Calculated properties

DFT-PBEsol predicts that the band of the symmetric Si-C stretch of CH3 bonded to Si (one mode per cell) at the reacting site after the step O-H* + SiMe3Cl → O-SiMe3* + HCl on hydroxylated monoclinic HfO2(-111) with terminal and bridging OH densities of 2.3 and 2.3 nm⁻² respectively (1.3 nm² per periodic cell) (remark: not checked against measurements; the product may have lower forms) has an IR band intensity per simulation cell (electric field along the surface normal) of 0.7 km/mol.
rev-vdW-DF2 gives the band of the C-C stretch of CH3 bonded to C (mixed with the N-C stretch of CH3 bonded to N; rock of CH3 bonded to C; the lower in wavenumber of 2 such; one mode per cell) at the reacting site after the step O-H* + Hf(NEtMe)4 → O-Hf(NEtMe)3* + HNEtMe on Ge(100)-(2×1), with one OH and one H on each dimer, and every OH on the same side of the row (1.3 nm² cell) (remark: not checked against measurements; the product may have lower forms) an IR band intensity per simulation cell (electric field along the surface normal) of 4.8 km/mol.